Compound; Symmetry; Case; Theory; Remark; Result
tetragonal CuAuSrSi2; I-4m2; +1.6% uniaxial strain parallel to [001]; MS0; -; "density of states within about 0.2 eV of the Fermi energy 0.294 states/eV per atom; total energy per atom referenced to zero strain 1.790 meV/atom; uniaxial stress (tension positive) 2.198 GPa"
orthorhombic TaNi6Sb; Cmmm; at the lattice parameters of Ni6BiSb; LDA; -; density of states within about 0.2 eV of the Fermi energy 0.594 states/eV per atom
tetragonal CoMnTa4; I422; -; optB88-vdW; -; density of states within about 0.2 eV of the Fermi energy 1.090 states/eV per atom
trigonal Mo3Se4Te2; P-3m1; -; rVV10; -; "density of states within about 0.2 eV of the Fermi energy 0.405 states/eV per atom; VRH shear modulus G 17.79 GPa; VRH-averaged elastic modulus E 46.95 GPa; C11 131.2 GPa; C12 8.62 GPa; C13 26.05 GPa"
orthorhombic CrHf2N; Immm; -; r²SCAN; doubtful: the run may have ended in a false, metastable or unconverged electronic or spin state; "density of states within about 0.2 eV of the Fermi energy 0.600 states/eV per atom; average Fermi velocity 3.076 10⁵ m/s; spin polarization near the Fermi level -11.95 %; largest atomic spin magnetic moment 1.004 μ_B"
tetragonal NiPtSi; P42/mmc; -; HSE06; -; density of states within about 0.2 eV of the Fermi energy 0.234 states/eV per atom
orthorhombic CuPdRhHf; Pmmm; -; SCAN+rVV10; -; "density of states within about 0.2 eV of the Fermi energy 0.180 states/eV per atom; average Fermi velocity 3.961 10⁵ m/s"
orthorhombic AlBNP; Pmm2; ε = +2.4% along [001], all other strain components zero; PBEsol; -; "density of states within about 0.2 eV of the Fermi energy 0.190 states/eV per atom; average Fermi velocity 7.879 10⁵ m/s; free-carrier plasma energy averaged over all directions 5.548 eV; direction-averaged resistivity scaling figure of merit (ρ_0λ) 14.29 10⁻¹⁶ Ω m²"
cubic CuTeF6; Fm-3m; -; LDA; -; density of states within about 0.2 eV of the Fermi energy 0.201 states/eV per atom
rock-salt BiSe; -; -; HSE06; -; "density of states within about 0.2 eV of the Fermi energy 0.670 states/eV per atom; average Fermi velocity 10.65 10⁵ m/s"
tetragonal PtSi; P4/nmm; -; r²SCAN; -; "density of states within about 0.2 eV of the Fermi energy 0.128 states/eV per atom; VRH shear modulus G 86.95 GPa; VRH-averaged elastic modulus E 227.1 GPa; C11 250.7 GPa; C12 157.9 GPa; C13 133.6 GPa"
monoclinic TiTaGeSi3; C2; -; r²SCAN; -; "density of states within about 0.2 eV of the Fermi energy 0.246 states/eV per atom; free-carrier plasma energy averaged over all directions 4.308 eV; direction-averaged resistivity scaling figure of merit (ρ_0λ) 21.17 10⁻¹⁶ Ω m²"
Sn2Pb3Si3; Cmm2; -; HSE06; -; "density of states within about 0.2 eV of the Fermi energy 0.059 states/eV per atom; VRH shear modulus G 26.74 GPa; VRH-averaged elastic modulus E 67.60 GPa; Poisson's ratio ν_H in the Hill approximation 0.264; longitudinal acoustic velocity (polycrystalline average) 3.616 km s⁻¹; S-wave velocity of the polycrystalline material 2.047 km s⁻¹"
trigonal VSnS3Se; P3m1; at the lattice parameters of SnTaS3Se; LDA; -; "density of states within about 0.2 eV of the Fermi energy 0.453 states/eV per atom; spin polarization near the Fermi level 69.24 %; largest atomic spin magnetic moment 1.062 μ_B"
TiCrN; P4/nmm; -; r²SCAN; -; density of states within about 0.2 eV of the Fermi energy 0.550 states/eV per atom
tetragonal Al4Ga3Ca; P4/mmm; at the lattice parameters of SrGa3Al4; PBEsol; -; density of states within about 0.2 eV of the Fermi energy 0.285 states/eV per atom